First-principles data

Formula; Space group; Functional; Remark; Result
yttrium gallium aluminum nitride YGaAlN3; Cm, no. 8; PET-OMAD-S (machine-learned potential); -; volume 12.7 Å^3/atom
HfSi2GeO8; Cm; DFT (LDA); doubtful: it includes the strain energy of another functional's geometry; formation energy per atom -2.81 eV per atom